RPBE//rev-vdW-DF2 run on adsorbed CH2CH2OH on Ru(0001) with preadsorbed Cl at 5.9 atoms/nm², cell cross-section 1.02 nm^2 (remark: the same calculation in rev-vdW-DF2 missed its lab check on clean surfaces) finished: formation energy (against CH4(g), H2O(g) and H2(g)) = 2.75 eV, change in adsorption energy from the clean surface (positive if weaker) = 0.25 eV
optB88-vdW//rev-vdW-DF2 run on reaction H2O2* → 2 OH* on Ir(111) precovered with 2.5 Me-amd per nm², 1.61 nm² cell, Me-amd: N,N'-dimethylacetamidinate (remark: the same calculation in rev-vdW-DF2 missed its lab check on clean surfaces' barriers) finished: activation barrier from the adsorbed reactant = 0.16 eV, reverse activation barrier from the separately adsorbed products = 2.41 eV
rev-vdW-DF2 run on bare rutile TiO2(110), ordered monolayer of the carboxylic acid C12H24O2 (R-COOH → RCOO* + H*, R = undecyl, H* on a surface anion), 5.23 molecules per nm², 2 per cell (remark: this kind of calculation missed its lab check; sensitive to the slab's thickness; such tilts were far too large; not every molecule is bonded to the surface; protons moved, so the layer isn't quite the equation's product) finished: mean tilt of the tails from the surface normal = 26 degrees
ωB97M-V/SMD//B3LYP-D4 with no outer waters run on [Ru(C6H5O7)(H2O)3]⁻(aq), octahedral, singlet, ligand bound by 1 alcohol OH and 2 carboxyl O, protonated at coordinated alcohol O; ligand, in any protonation state: citrate finished: intrinsic atomic orbital charge on Ru = 0.88 e, intrinsic atomic orbital charge on the citrate ligand = -2.33 e, mean intrinsic atomic orbital charge per water ligand = 0.15 e, intrinsic atomic orbital charge on the most positive H = 0.433 e
r2SCAN+rVV10 run on GaN(0001) with three Cl for every four top Ga atoms and adsorbed HBr, associative (non-dissociative) adsorption at 0.95 nm⁻² (remark: not checked against measurements; the slab has an unscreened polarization field) finished: adsorption energy (negative if bound) = -0.20 eV
r2SCAN run on amorphous In-Ga mixed oxide with a molar In-to-Ga ratio of 1:2, Ga atom (bonded to 4 O; 3.72 Å from the defect) at interstitial H (charge +1; as a hydroxyl; nearest metals Ga at 2.6 Å, Ga at 2.6 Å, Ga at 2.7 Å, Ga at 3.1 Å and In at 3.3 Å) (remark: not checked against measurements; a learned potential made the glass; includes a lasting rearrangement of the glass; without the cell's charged background, about 0.2 eV higher per unit of positive charge; with the core hole its sign may differ) finished: initial-state Ga 1s binding-energy shift (relative to its element's mean in the defect-free film) = 0.04 eV, initial-state Ga 1s binding-energy shift (relative to the same atom without the defect) = 0.30 eV
rev-vdW-DF2//r2SCAN+rVV10 run on (0001) face of beta-Si3N4 carrying 6.0 NH2 and 6.0 NH groups per square nanometer, etch step (*N)2(*NH)Si(CH3) + HCl(g) → (*N)2(*NH)SiCl + CH4(g) (HCl replacing CH3), supercell cross-section 1.50 nm² (remark: not checked against measurements) finished: reaction energy (from the separated reactants to the separated products) = -1.23 eV, reaction energy (from the separated reactants to the adsorbed products, before desorption) = -1.35 eV, desorption energy of the gaseous product = 0.12 eV
RPBE at r2SCAN's lattice run on 4H-SiC (P63mc), Mg on Si's site next to P on Si's site, 4H polytype, charge -1, C1 symmetry, local vibrational mode: the 2nd highest of 2, mostly of atoms other than the defect's P, in a phonon gap (remark: its lab check passed, but had no case like this) finished: harmonic wavenumber = 669 cm-1
binary-encounter-Bethe (BEB) theory on G0W0 levels//ωB97X-D3(BJ) run on gaseous TeCl(NH2), name: amidochlorotellurium (remark: this method missed its lab check) finished: peak total electron-impact ionization cross section = 11.7 Å²
r2SCAN run on CuInP2S6-type CuAlP2S6 monolayer, relaxed from a polar starting point, upward polarization (remark: the same calculation in r2SCAN+rVV10 missed its lab check; another form is lower than the polar one) finished: height of the mobile cation above the layer's middle = 1.299 Å
ωB97X-D3(BJ) run on transition state of the gas-phase protolysis Ru(Me-amd)2(CO)2 + CH3OH → Ru(Me-amd)(CH3O)(CO)2 + HMe-amd, singlet path; HMe-amd: N,N'-dimethylacetamidine, Me-amd: N,N'-dimethylacetamidinate finished: H-N distance (forming bond) = 1.66 Å, H-N Mayer bond order (forming bond) = 0.08
HSE06 run on wurtzite AlN (P63mc), Ge on Al's site next to interstitial N, charge +1, spin 1/2, about Cs symmetry, nucleus: N with 1 Ge at 1.84 Å and 3 Al at 1.89 to 1.94 Å, 2.82 Å from the atom with the most spin, mean of 2 alike finished: isotropic ¹⁴N hyperfine coupling a = 2.76 MHz, axial ¹⁴N hyperfine coupling b (A∥ = a + 2b) = 0.90 MHz, quadrupole coupling eQVzz/h of ¹⁴N = 1.97 MHz, field-gradient asymmetry η = 0.17, net spin on the atom (in its Voronoi cell) = 0.014 electrons, net s spin on the atom (in its PAW sphere) = 0.001 electrons